crystal  space group  method  modulus of rigidity (G) [GPa]  Young's modulus E [GPa]
Ca3Ga3Ge2SbO14  P321  PBEsol  34  93
FeNi3  Pmmn  r2SCAN  97  252
Lu2MgHfO6  P21/c  r2SCAN  83  213
YPd₂P₂  I4/mmm, No. 139  r2SCAN  57  151
Mg₂ZnF₆  P4₂/mnm, No. 136  r2SCAN  49  127
Ni₁₇Rh₂O₂₀  P1, No. 1  r²SCAN+U  100  257
LiMg2NiO4  C2/m  r²SCAN+U  111  269
MoO(PO₄)  P4/n, No. 85  r2SCAN  47  109
BaAgScSe₃  Cmcm, No. 63  r2SCAN  27  69
Mg₄TeSe₃  R3m, No. 160  r²SCAN+rVV10  16  43
Ag₂ZnGeS₄  Pc, No. 7  r2SCAN  20  54
Mg₆VMn₃Fe₅H₃₀  P1, No. 1  r2SCAN  57  137
TlGa₅(OH)₆F₁₂  P1̄, No. 2  r2SCAN  45  105
CaCoN  P4/mmm  r2SCAN  61  153
DySF (dysprosium fluorosulfide)  P4/nmm, No. 129  r2SCAN  64  163
Ga₄Sb₃As  P4̄3m, No. 215  r²SCAN+rVV10  37  92
KBaPdTaO₆  P6₃mc, No. 186  r²SCAN+rVV10  86  217
MnB  Cmcm  r2SCAN  197  469
GaP₂O₂N₃  Pbam, No. 55  r2SCAN  129  324
Zn₄GaAl₅S₁₂  P1, No. 1  r2SCAN  25  63
MnSc14HfO24  P-1  r2SCAN  83  215
Ag2MgI4  I-4  r²SCAN+rVV10  6  16
TcSi₂₂O₄₄(PO₄)  C2, No. 5  r2SCAN  43  94
PdTeSe  P3m1, No. 156  r²SCAN+rVV10  25  67